Computed values

## Mo4GeC2P (space group No. 187)
r2SCAN results
589 nm reflectivity: 59.30 %
index of refraction at 589 nm: 2.715
index of refraction at 193 nm: 2.307
imaginary part of the refractive index at 193 nm: 2.480

## CoB (space group Pnma)
TPSS results
589 nm reflectivity: 61.35 %
index of refraction at 589 nm: 2.975
imaginary part of the refractive index at 589 nm: 3.871
index of refraction at 193 nm: 2.120
imaginary part of the refractive index at 193 nm: 1.982